DFT results

rev-vdW-DF2 gives the band of the symmetric C-H stretch of CH3 bonded to Si (one mode per cell) at the reacting site after the step SiH3CH3(g) → SiH2CH3* + H* (at two bonded surface atoms (bare Si and bare Si)) on otherwise H-covered Si(110) (1.3 nm² cell) (remark: the product may have lower forms) a mean length of the stretching bonds of 1.102 Å.

DFT (PBEsol) predicts that the band of the Si-H stretch of SiH bonded to three O (8 modes per cell) on α-cristobalite SiO2(101) with 4.9 Si-H per nm² (slab model with a cell area of 1.6 nm²) has a mean length of the stretching bonds of 1.482 Å.